With r²SCAN, we obtain for InAlP<sub>2</sub> in space group P-4m2 doped to 3.4×10²⁰ cm⁻³ with Se on the P sublattice (1.56% of sites) (non-SOC calculation, ordered alloy host at its undoped r2SCAN lattice constants, periodic neutral impurity array) (remark: not checked against measurements) a shift of the valence band edge on doping (aligned at the host's cores) of -0.023 eV, a spectral weight kept by the valence band edge of 98 %, a share of the valence band edge on Se of 0.5 %, a shift of the conduction band edge on doping (aligned at the host's cores) of -0.037 eV, a spectral weight kept by the conduction band edge of 94 % and a share of the conduction band edge on Se of 2.1 %.